Crystal & Case & Method & Remark & ΔE$_{seg}$ for the most stable segregation site, bulk Cu substitutional reference (negative = attractive) [eV] \\
\hline
Mn at the Σ13 symmetric tilt grain boundary of fcc Cu with boundary plane (510) and tilt axis [001] & one impurity atom per 0.98 nm² & r2SCAN & this method missed its lab check & -0.60 \\